[GGA-PBEsol] rutile hafnium oxide: lattice constant a = 4.811 Å, lattice constant c = 3.198 Å, density = 9.444 g/cm³, mean distance to the nearest neighbour = 2.076 Å, shortest distance from Hf to its first shell of neighbours = 2.076 Å, longest distance from Hf to its first shell of neighbours = 2.077 Å; vs observed: HfO2 (phase not stated): density 10.108 g/cm³ (X-ray diffraction)